Simulation summary

rev-vdW-DF2//r²SCAN+rVV10 gives an inhibitor layer of CF3C2H4SH (bound by CF3C2H4SH + OH* → C3H4SF3* + H2O) on amorphous SiO<sub>2</sub> with 4.1 OH per 100 Å² of surface (1.45 nm² periodic slab model) (remark: r2SCAN+rVV10 missed its lab check on layers' densities and losses; one patch of a glass that a learned potential made; the full layer is unfavourable at 200 °C and 100 Pa; the slab has a lower form; this layer may not form) a saturated surface coverage, with filling stopped when sites run out or the energy gain per further molecule is more than 0.6 eV below that of the first of 3.4 molecules per nm².
r²SCAN+rVV10//rev-vdW-DF2 gives the reaction Al(CH3CH(CH2)CH3)3* → Al(CH3CH(CH2)CH3)2* + CH3CH(CH2)CH3* on Al-terminated RuAl(100) (remark: the same calculation in rev-vdW-DF2 missed its lab check) an E<sub>TS</sub> − E<sub>IS</sub>, with the adsorbed reactant as initial state of 0.85 eV and a transition-state energy referenced to the vapor-phase reactant of -0.82 eV.
DFT-PBEsol predicts that Cu vacancy migration in fcc Cu (path: a nearest-neighbour hop) (remark: this method missed its lab check) has an activation energy for migration under hydrostatic strain, volume change -1.5% of 0.832 eV, an activation energy for migration under hydrostatic strain, volume change +1.5% of 0.782 eV, a migration energy at -2% biaxial strain in the (111) plane for the most favorable orientation of 0.842 eV, a migration energy at +2% biaxial strain in the (111) plane for the most favorable orientation of 0.744 eV, a migration energy at -1% strain under uniaxial stress along [100], most favorable orientation of 0.779 eV and a migration energy at +1% strain under uniaxial stress along [100], most favorable orientation of 0.747 eV.
DFT (LDA) gives antiparallel bilayer SnS<sub>2</sub> with AbC AcB stacking (+2% equibiaxial strain, bottom-up stacking notation, uppercase anions) (remark: not checked against measurements) a vertical distance between the nearest atomic planes of adjacent layers of 2.711 Å, an electrostatic potential jump from the vacuum below to the vacuum above of 39.7 mV, an interlayer shear mode frequency in the rigid-layer approximation of 24.7 cm-1, a rigid-layer compressional mode frequency of 35.6 cm-1 and an average electrostatic potential at the top-layer atoms relative to the bottom-layer atoms of 40.0 mV.
r²SCAN+rVV10//rev-vdW-DF2 gives the reaction NbH3Cp2* → NbH3(Cp)* + (Cp)* on Si-terminated NbSi2(10-12) (remark: this method puts whole depositions too far uphill; the surface itself rearranges) a Δ<sub>r</sub>E for separately adsorbed species of -1.52 eV.
ωB97X-D3(BJ) predicts that the saddle point for the gas-phase CrO<sub>2</sub>Cl<sub>2</sub> + H → CrO<sub>2</sub>Cl + HCl abstraction reaction (on the doublet potential energy surface) has a length of the breaking Cr–Cl bond of 2.11 Å, a breaking-bond Cr-Cl MBO of 0.99, a r_H–Cl (forming bond) of 2.01 Å and a Mayer bond order of the incipient H···Cl bond of 0.15.
PBEsol at r²SCAN's lattice predicts that N incorporated on the O sublattice (N<sub>O</sub>) in α-Al<sub>2</sub>O<sub>3</sub> in R-3c, No. 167 (charge -1, C2 symmetry, local vibrational mode: the only one) (remark: its lab check passed, but had no case like this) has a harmonic vibrational frequency of 934 cm-1.
r²SCAN+rVV10 with HSE06 band edges gives Cu incorporated on the Zn sublattice (Cu<sub>Zn</sub>) in sphalerite ZnTe (remark: this method missed its lab check) a highest thermodynamically stable charge state of 0.00 e and a minimum stable charge q<sub>min</sub> of -1 e.
harmonic transition-state theory on RPBE//rev-vdW-DF2 gives the reaction NiCl2* + SiCl3* → NiCl* + SiCl4* on Ni-terminated δ-Ni2Si(100) (axes b < a < c) (remark: further bonds break past the saddle) a log10 of the forward reaction rate per site in s⁻¹ at unit coverages and 200 °C of -2.0, a log10 of the forward reaction rate per site in s⁻¹ at unit coverages and 300 °C of 0.6, a log10 of the forward reaction rate per site in s⁻¹ at unit coverages and 400 °C of 2.4 and a 300 °C reverse rate constant per site at unit coverages, log10(k/s⁻¹) of 8.9.
rev-vdW-DF2 gives the reaction Ni(tmeda)Cl2* + Al(CH3)2* → Ni(tmeda)Cl* + Al(CH3)2Cl* on Al/Ni-terminated NiAl(110) (tmeda: tetramethylethylenediamine) (remark: this method missed its lab check; only an estimate, as no saddle converged; further bonds break past the saddle) an activation energy relative to the separately adsorbed reactants of 0.03 eV.
DFT-r2SCAN predicts that an O atom (bonded to 2 In, 1 Ga and 1 Zn; 3.18 Å from the defect) at an O vacancy (charge +2; the missing O was bonded to 1 In, 1 Ga and 1 Zn; nearest metals Zn at 2.3 Å, Zn at 2.8 Å, Ga at 3.0 Å, Ga at 3.0 Å and In at 3.2 Å) in amorphous InGaZnO4 (cooled at 3 K/ps) (remark: such values missed their lab check; a learned potential made the glass) has a C_Q(¹⁷O) of -2.40 MHz and a η (EFG) of 0.59.
detailed balance with unit sticking on r²SCAN+rVV10//rev-vdW-DF2 gives SiH<sub>3</sub>N(C(CH<sub>3</sub>)(NCH<sub>3</sub>))(CH<sub>3</sub>) on CoSi(100) with mixed Co–Si termination (remark: the same calculation in rev-vdW-DF2 missed its lab check on binding energies; some starts fell apart, so it may be short-lived; the slab's lower magnetic state isn't used) a lg(k<sub>des</sub>/s⁻¹) at T = 200 °C of -11.6, a lg(k<sub>des</sub>/s⁻¹) at T = 300 °C of -6.0 and a lg(k<sub>des</sub>/s⁻¹) at T = 400 °C of -2.1.
BEEF-vdW + harmonic transition-state theory on rescaled rev-vdW-DF2 geometries and vibrations predicts that migration of atomic oxygen out toward the Al-terminated (001) face of θ-phase CuAl<sub>2</sub> (O coverage 5.5 atoms/nm² (4 per cell), most weakly bound atom moving from its most stable subsurface site (depth ≤ 2.15 Å) to its most stable surface site, the rest staying adsorbed) (remark: not checked against measurements) has a log₁₀(k/s⁻¹) at 200 °C of 4.1, a log₁₀(k/s⁻¹) at 300 °C of 5.7 and a log₁₀(k/s⁻¹) at 400 °C of 6.8.
DFT-r2SCAN gives the Σ11 (995)/(-3 -3 13)[1-10] asymmetric tilt grain boundary in fcc Al (remark: a lower structure may exist) a maximum interstitial hole radius (hole center to nearest nucleus) of 2.23 Å.
ωB97M-V//ωB97X-D3(BJ) predicts that the gas-phase DEA reaction NbF<sub>5</sub> + e⁻ → NbF<sub>4</sub> + F⁻ (remark: not checked against measurements) has a thermodynamic threshold (T = 0 K) of 1.90 eV.
PBE0-D3(BJ)//ωB97M-V predicts that the gas-phase reaction Fe(acac)3 + HF → FeF(acac)2 + Hacac (acac: acetylacetonato) (remark: not checked against measurements; a ground state's spin is unsure; the barrier from the reactants' complex may be much higher) has a one-step barrier height in enthalpy at 298 K with respect to the free reactants of 27.8 kJ mol⁻¹.
r²SCAN+rVV10 on rescaled rev-vdW-DF2 geometries predicts that Zn_W in W(100) (site depth 4.6 Å) (remark: the same calculation in rev-vdW-DF2 missed its lab check on pure metals) has a Zn-for-W substitution energy vs. solid zinc and tungsten of 1.46 eV.
PBEsol on r²SCAN+rVV10 geometries gives a freestanding (001)-oriented Hf<sub>0.5</sub>Zr<sub>0.5</sub>O<sub>2</sub> thin film 6 cation layers thick, cut from the ferroelectric orthorhombic Pca2_1 phase (alternating hafnium and zirconium planes, polar c axis, 1 NH<sub>3</sub> taken up for every 26 Å² of each face, faces designated by the polarization as cut) (remark: not checked against measurements; the film left that phase as it relaxed, and what it became depends on the search; sensitive to the arrangement of H) an electron potential energy in vacuum outside the positive polar surface minus that outside the negative one of 0.02 eV.
ωB97X-D3(BJ) predicts that the gas-phase abstraction SiH2I2 + SiH3 → SiH2I + SiH3I has a S(products) − S(reactants) at 298 K and 1 bar of 10.7 J/(mol K) and a reaction zero-point energy change ΔE<sub>ZPE</sub> of 3.0 kJ mol⁻¹.
scalar-relativistic MP2 predicts that the technetium–cesium neutral-atom pair in isolation (ΔE = E<sub>pair</sub> − ΣE_atom, lowest electronic state identified) (remark: not checked against measurements) has an interatomic potential at 1.4 Å of 50.98 eV, an interatomic potential at 1.5 Å of 33.37 eV, an interatomic potential at 1.6 Å of 21.42 eV, an interatomic potential at 1.8 Å of 8.079 eV, an interatomic potential at 2 Å of 2.924 eV and an interatomic potential at 2.2 Å of 1.226 eV.
r²SCAN on r²SCAN+rVV10 geometries gives a Cl atom (bonded to Si) of intact adsorbed SiHCl3 on clean C54-TiSi<sub>2</sub>(001) slab (at a coverage of 0.64/nm²) (remark: the thin slab distorts; the surface is metastable, as it has a lower form; at best metastable, as a reacted form is lower; a charge-transfer final state, so the main line may lie higher) an atoms-in-molecules (AIM) charge on Cl with the core vacancy present and its charge counted of -0.12 e and an adsorbate's uptake of Bader electrons in response to core ionisation (overstates the charge transfer) of 0.77.
r²SCAN-D4/SMD//B3LYP-D4 predicts that the aqueous cleavage of the Si-N bond of Si(OSiH3)2(OH)-NHSiH3 (a cluster model of silicon oxynitride) by water (3 further explicit waters, in pure water, an alternative to the lowest path found, associative path) (remark: this method missed its lab check; ωB97M-V's Si-N barriers are far below those from measured etch rates) has a Gibbs free energy barrier at 25 °C (largest rise from the reactants or any preceding minimum) of 67.8 kJ mol⁻¹.
r²SCAN + Boltzmann transport with a constant mean free path gives Ge1 Rh1 Zr1 in Pnma, No. 62 (structure optimized with r2SCAN, axes chosen so that c > a > b) (remark: this method missed its lab check; the bands' parts of the mean Hall coefficient nearly cancel, so unequal scattering could change even its sign) an apparent carrier conc. n<sub>Hall</sub> at 295 K (from magnitude of avg. R<sub>H</sub>) of 7.83 ×10²² cm⁻³ and a Hall mobility at 295 K divided by the mean free path in nm of 0.468 cm² V⁻¹ s⁻¹.
transition-state theory on ωB97M-V//r²SCAN+rVV10 gives H2O adsorbed on a full inhibitor layer of butanethiol (bound by BuSH + OH* → C4H9S* + H2O; 3.1 per nm²) on amorphous Ta<sub>2</sub>O<sub>5</sub> with 4.7 OH per 100 Å² of surface (1.27 nm² periodic slab model) (remark: r2SCAN+rVV10 missed its lab check on layers' densities and losses; one patch of a glass that a learned potential made; the slab has a lower form) an activation energy for molecular desorption from the Arrhenius equation at 250 °C of 0.80 eV, a log10 of the molecular desorption rate constant in s⁻¹ at 150 °C of 7.1, a log10 of the molecular desorption rate constant in s⁻¹ at 250 °C of 9.0, a log10 of the molecular desorption rate constant in s⁻¹ at 350 °C of 10.2 and a log10 of the molecular desorption rate constant in s⁻¹ at 450 °C of 11.1.
scalar-relativistic MP2 predicts that an isolated pair of neutral Co and Hf atoms (lowest electronic state found, head-on collision, by centre-of-mass energy) (remark: not checked against measurements; lacks spin-orbit coupling, which matters here; far from CCSD(T), as second order isn't enough) has an internuclear separation at closest approach for E = 1 eV of 1.459 Å, an internuclear separation at closest approach for E = 3 eV of 1.429 Å and an internuclear separation at closest approach for E = 10 eV of 1.352 Å.
HSE06-D3(BJ)//r²SCAN+rVV10 predicts that the reaction C(CH3)3* → H* + CH2C(CH3)2(g) (β-hydride elimination; the group's β H atom goes to a surface Ge atom that is two bonds from its site) at the two atoms of one dimer (Ge-C(CH3)3 and Ge-H) on otherwise clean Ge(001)-(2×1) surface (2.56 nm² simulation cell) (remark: not checked against measurements) has a reaction energy to the separated products of 2.01 eV, an energy change of reaction up to the adsorbed products of 0.93 eV and a desorption energy of the gaseous product of 1.07 eV.
r²SCAN-D4//PBE0-D3(BJ) predicts that the gas-phase reaction HN(CH3)2 → CH3NH + CH3 has a reaction enthalpy at 298 K of 303.4 kJ mol⁻¹.
PW6B95-D3(BJ)//ωB97X-D3(BJ) predicts that the gas-phase ligand exchange RuF5 + AlCl3 → RuClF4 + AlCl2F (remark: not checked against measurements) has an enthalpy of reaction at 298 K of -90.2 kJ mol⁻¹.
PBE0-D3(BJ)//ωB97X-D3(BJ) gives the gas-phase dissociative electron attachment e⁻ + Ni(OH)(acac) → Ni(acac) + OH⁻ (acac: acetylacetonato) (remark: not checked against measurements) a thermodynamic threshold (T = 0 K) of 1.94 eV.
scalar-relativistic r²SCAN gives the potassium–cadmium neutral-atom pair in isolation (lowest electronic state found, unrestricted calculation) (remark: spin-contaminated, so the true ground state's may differ) a difference between the numbers of majority- and minority-spin electrons at 0.6 Å of 1.
ωB97X-D3(BJ) predicts that gaseous SbF2⁺ (singlet, cation of: antimony difluoride) has a harmonic vibrational frequency of mode 1 of 3 (ascending order) of 231 cm-1, a harmonic vibrational frequency of mode 2 of 3 (ascending order) of 738 cm-1 and a harmonic vibrational frequency of mode 3 of 3 (ascending order) of 752 cm-1.
PBEsol on r²SCAN geometries predicts that an intrinsic stacking fault (ISF) on the (111) plane of random zincblende InP<sub>0.25</sub>As<sub>0.75</sub> (neglecting segregation) (remark: the same calculation in r2SCAN missed its lab check) has a stacking fault energy (SFE) of 26.8 mJ/m².